Q: What does r2SCAN+rVV10 give for orthorhombic AlDyO3 (#62)?
A: The frequency of the lowest-lying optical mode is 102 cm⁻¹, the highest optical phonon frequency for q → 0 including the nonanalytic term is 766 cm⁻¹, the total bandwidth of hyperbolic dispersion is 154 cm⁻¹ and the frequency of the softest polar mode is 131 cm⁻¹.

Task: estimate the Boltzmann equation in r2SCAN result for cubic As7Ga8Sb (#216).
Answer: max/min LTC anisotropy at room temperature (DFT-r2SCAN + BTE) 1.00, smallest eigenvalue of the κL tensor at room temperature (r2SCAN-BTE) 28.13 W m⁻¹ K⁻¹, ⟨Γ/ω⟩ (phonon BTE, r2SCAN, 300 K) 0.49 % and r2SCAN direction-averaged lattice thermal conductivity κL at room temperature 28.1 W m⁻¹ K⁻¹

Task: estimate the DFT (r2SCAN) result for monoclinic Au3Cd7 (#12) (NM calculation).
Answer: mass per unit volume 11.49 g/cc, cohesion energy 1.91 eV per atom and density of states at the Fermi energy 0.305 per eV per atom

Task: estimate the Meep, on r2SCAN result for rhombohedral Sc2SiTe (#166).
Answer: polarization extinction ratio (PER) of the wire grid at 193 nm 19.8 dB and wire-grid polarizer transmittance at 193 nm 28 %